Computed values

formula; system; method; remark; result
gas-phase dissociative ionization e⁻ + ZnMe(SiMe3) → Zn(SiMe3)⁺ + CH3 + 2 e⁻; -; PBE0-D3(BJ)//ωB97X-D3(BJ); not checked against measurements; thermodynamic threshold (T = 0 K) 8.79 eV
rock salt-type AlN:Zn,Zr (12.5% Zn, 12.5% Zr, relative to all cations); cell and ions relaxed to zero stress, single Al36Zn6Zr6N48 SQS cell; HSE06 on r2SCAN+rVV10 geometries; not checked against measurements; "valence band offset relative to the wurtzite phase (anion-aligned) 0.11 eV; ΔEc relative to wurtzite (anion-aligned) -0.18 eV"
perovskite BaTiO3 with 2 Y substituting for Ti and 1 O vacancy per 8 formula units; lowest-energy configuration found, zero stress, space group P1, pseudocubic axes a ≤ b ≤ c, single-domain response at 0 K and constant strain; LDA; the same calculation in r2SCAN+rVV10 missed its lab check; "lowest principal value of the static dielectric constant κ 24.7; intermediate principal static relative permittivity 29.6; static dielectric constant κ along the highest-permittivity principal axis 31.7"
dissociation of adsorbed SiBr3N(CH3)2 into adsorbed N(CH3)2 and SiBr3 on Si-terminated C49 TiSi2(021) (lattice parameters a < c < b); -; rev-vdW-DF2; "this method missed its lab check; only an estimate, as no saddle converged"; "forward barrier Ea,fwd, referenced to the adsorbed reactant 1.33 eV; ETS − E(gas-phase reactant) 0.59 eV"